DFT results

[DFT-r2SCAN] NaLaSnSe4 (P2_1, no. 4): net magnetization = 0.00 μ_B/atom
[r²SCAN, of the electrons alone, at long wavelengths] KBrO3 (R3m): optical refractive index = 1.674, optical birefringence = 0.139; vs experimental value: refractive index 1.599 (trigonal, at 589 nm, along c)
[DFT-r2SCAN] NiRhBe2 (Fm-3m, no. 225), no spin: ρ_calc = 7.75 g/cm3, cohesive energy of the solid = 5.03 eV atom⁻¹, N(EF) = 0.27 per eV per atom
[DFT-r2SCAN] MgPdAg (P6_3/mmc, no. 194): net magnetization = 0.00 μ_B/atom
[DFT-r2SCAN] chalcopyrite LiInS2: ρ_calc = 3.38 g/cm3, energy above the convex hull of competing phases = -62 meV per atom, cohesive energy of the solid = 3.60 eV atom⁻¹; vs experimental value: LiInS2 (Pna21): density 3.44 g/cm³ (single crystal, annealed, rose-coloured)
[r²SCAN+rVV10] K2PtBr4 (P4/mmm, no. 123): effective mass of electrons = 0.69 m_e
[DFT-r2SCAN] SrS4 (C2): net magnetization = 0.00 μ_B/atom
[DFT-r2SCAN] K5Na (P6_3/mmc, no. 194): formation energy per atom = 0.03 eV atom⁻¹
[r²SCAN+D4, averaged at 300 K] AlGeTe3 (R-3): mean hole effective mass mh* = 0.46 m_e
[DFT-r2SCAN] RbAgBi2O4 (C2/m, no. 12): net magnetization = 0.00 μ_B/atom
[DFT-r2SCAN] hexagonal GeO2: piezoelectric d coefficient for hydrostatic loading = 0.0 pC/N, largest shear piezoelectric strain constant = 13.5 pC/N, maximum thickness-shear electromechanical coupling coefficient k² = 6.8 %
[r²SCAN+rVV10] TeCl4 (Pna21): formation energy per atom = -0.79 eV atom⁻¹; vs experimental value: TeCl4 (monoclinic, C2/c): formation enthalpy -324 kJ/mol